First-principles data

Sr<sub>2</sub>CeZrO<sub>6</sub> (P2<sub>1</sub>/c) (temperature: 2400) was studied in PET-OMat corrected by r2SCAN+U, where its average linear CTE (300–2400 K, MD with a DFT-corrected MLIP) equals 12.9 ppm/°C.